Calculated properties

Ga substituting for C in 3R beta-CuCNS (space group R3m) (1 in 8) was studied in PBEsol (remark: doubtful: the moment doesn't fit the electron count, so bands are partly filled on this k-mesh), where its M$_{tot}$ per cell equals 0.671 Bohr magnetons and its largest atomic spin magnetic moment equals 0.120 Bohr magnetons.
Within BLYP, a neutral N interstitial in Sr3VN3 (space group Cmcm) (28-atom cell) is found to have a M$_{tot}$ per cell of 0.999 Bohr magnetons.